* Ni$_6$Zr$_2$HfSc$_3$ [C2/m], ε$_{biax}$ = +1% in the (001) plane: DFT-r2SCAN maximum first-shell bond length around hafnium 2.780 Å, ε$_⊥$ (normal to the (001) plane) -1.144 %
* ordered Hf$_{0.5}$Zr$_{0.5}$O$_2$ [Cmmm], ε$_{biax}$ = +1% in the (100) plane: DFT-r2SCAN maximum first-shell bond length around hafnium 2.106 Å, ε$_⊥$ (normal to the (100) plane) -0.402 %
* HfSe$_3$ [P2$_1$/m], ε$_{biax}$ = -1.5% in the (001) plane: r2SCAN+D3(BJ) maximum first-shell bond length around hafnium 2.840 Å, ε$_⊥$ (normal to the (001) plane) 0.739 %
* NiZrHfS$_4$ [Cm], ε$_{biax}$ = +2% in the (001) plane: DFT-r2SCAN maximum first-shell bond length around hafnium 2.904 Å, ε$_⊥$ (normal to the (001) plane) -1.045 %
* Ga$_4$Mo$_2$Ti$_5$Hf [C2/m], ε$_{biax}$ = +1.6% in the (001) plane: DFT-r2SCAN maximum first-shell bond length around hafnium 3.468 Å, ε$_⊥$ (normal to the (001) plane) -1.107 %
* Cu$_3$Au$_3$Ti$_2$ZrHf$_3$ [Cmm2], +1.2% uniaxial deformation along [001]: DFT-r2SCAN maximum first-shell bond length around hafnium 3.408 Å, average lateral strain -0.456 %
* ZrSi2-type HfSi$_2$, at 16 GPa: DFT-r2SCAN maximum first-shell bond length around hafnium 2.838 Å, dilatation ΔV/V -9.516 %
* Mg6Hf2ZrIn3 [C2/m], at 4 GPa: DFT-r2SCAN maximum first-shell bond length around hafnium 3.072 Å, dilatation ΔV/V -4.901 %
* monoclinic HfO$_2$ [P2$_1$/c], ε$_{biax}$ = +1% in the (010) plane: DFT-r2SCAN maximum first-shell bond length around hafnium 2.265 Å, ε$_⊥$ (normal to the (010) plane) -0.865 %
* TiHfSi$_2$O$_8$ [C222], -0.75% uniaxial deformation along [010]: DFT-r2SCAN maximum first-shell bond length around hafnium 2.109 Å, average lateral strain 0.240 %
* W$_2$Pd$_2$TiHf [Imm2], +2.25% uniaxial deformation along [010]: DFT-r2SCAN maximum first-shell bond length around hafnium 3.268 Å, average lateral strain -0.604 %
* Nb5Hf [C2/m], -1.5% uniaxial strain along [100]: DFT-r2SCAN maximum first-shell bond length around hafnium 3.371 Å